orthorhombic AlPd3 [Cmcm], wavelength: 532, thickness: 10 by GGA-PBEsol → CIELAB chroma C*ab 4, solar absorptivity of a planar surface 36 %, luminous transmittance in daylight (10 nm film) 28 %, width of the photon-energy interval showing hyperbolic behaviour 0.00 eV, 532 nm reflectivity contrast between light polarizations 3 points
tetragonal In5Sn2Sr [I4/mmm], wavelength: 532, thickness: 10 by GGA-PBEsol → CIELAB chroma C*ab 1, solar absorptivity of a planar surface 15 %, luminous transmittance in daylight (10 nm film) 19 %, width of the photon-energy interval showing hyperbolic behaviour 0.00 eV, 532 nm reflectivity contrast between light polarizations 1 points
trigonal B2Cl2NbTi [P3m1], wavelength: 633, thickness: 10 by GGA-PBEsol → CIELAB chroma C*ab 12, solar absorptivity of a planar surface 52 %, luminous transmittance in daylight (10 nm film) 46 %, width of the photon-energy interval showing hyperbolic behaviour 0.28 eV, 633 nm reflectivity contrast between light polarizations 2 points
trigonal B2CaMg6 [P3m1], wavelength: 800, thickness: 10 by GGA-PBEsol → CIELAB chroma C*ab 2, solar absorptivity of a planar surface 15 %, luminous transmittance in daylight (10 nm film) 32 %, width of the photon-energy interval showing hyperbolic behaviour 0.00 eV, 800 nm reflectivity contrast between light polarizations 5 points
cubic IrRaSb [P213], wavelength: 633, thickness: 10 by r²SCAN → CIELAB chroma C*ab 8, solar absorptivity of a planar surface 53 %, light transmittance τv for a 10-nm-thick layer 25 %, width of the photon-energy interval showing hyperbolic behaviour 0.00 eV
YAuGa [Pnma], wavelength: 633, thickness: 10 by GGA-PBE → CIELAB chroma C*ab 5, solar absorptivity of a planar surface 44 %, light transmittance τv for a 10-nm-thick layer 33 %, width of the photon-energy interval showing hyperbolic behaviour 0.00 eV